bare RuAl (110) substrate, Co atom (bonded to 3 C and N, and to 2 Al and Ru of the surface) of intact adsorbed Co(CO)3(NO), coverage 1.00 per nm²
functional: PBEsol ΔSCF on r²SCAN+rVV10 geometries
remark: not checked against measurements; at best metastable, as a reacted form is lower; less sure for a transition metal in a compound
core-level Co 2p3/2 binding-energy shift (relative to Co bonded to N and 3 C in gaseous Co(CO)3(NO), after adding the adsorbate-free surface's work function): -3.85 eV